Simulation summary

[r²SCAN, of the electrons alone] P2SeS2 (C2, monoclinic): optical refractive index = 2.537, birefringence magnitude = 0.786
[DFT (r2SCAN)] CaRhAs (Pnma): average volume per atom = 18.7 A^3/atom
[DFT (r2SCAN)] BaMg2Al2 (I4/mmm, tetragonal): width of the hyperbolic energy window = 0.00 eV, CIELAB chroma = 6, color coordinate L* = 78, color coordinate a* = 5, CIE 1976 colour parameter b* = 3, smallest principal value of ħω_p = 4.11 eV
[DFT (r2SCAN)] ThCuTl (P63mc, hexagonal): formation energy from the elements = -0.21 eV per atom
[phonons alone in PBEsol, at 300 K] CrB-type TaB: electron mean free path at 300 K = 18.1 nm
[DFT (r2SCAN)] GdNiGeH2 (P63/mmc, hexagonal): theoretical density = 8.15 g/cm^3, energy relative to competing phases = -21 meV atom⁻¹, cohesion energy = 4.09 eV per atom, DOS(E_F) = 0.27 per eV per atom
[r²SCAN+rVV10] NaMgAs (P63mc, hexagonal): static dielectric constant = 14.5
[DFT (r2SCAN)] Na5PrW4O16 (P2/m, monoclinic): theoretical density = 5.55 g/cm^3, energy relative to competing phases = 56 meV atom⁻¹
[hybrid DFT (HSE06)] Na4BiInO6 (C2, monoclinic): calculated band gap = 3.11 eV
[DFT (r2SCAN)] Na6As2S7 (R3, rhombohedral): formation energy from the elements = -0.95 eV per atom
[DFT (r2SCAN)] K3Ta3O6(BO3)2 (P-62m): calculated direct band gap = 3.33 eV; vs experiment: band gap = 4.0 eV (tungsten bronze)
[DD-r²SCANH with spin-orbit coupling] BiGaO3 (Pc, monoclinic): calculated band gap = 3.90 eV